Calculated properties

At the HISS level, a C dangling bond (backed by three C, a C on a Si site of the top layer) with B in place of the C near the interface of SiO2 on the polar faces of 4H-SiC (model 4) (1.1 Å into the 4H-SiC from interface 1, the Si face, (0001), of 4H-SiC against SiO2) (remark: one site in one model; shallow levels aren't counted) shows a stable charge state q for all Fermi levels in the 4H-SiC gap of 0.00 e.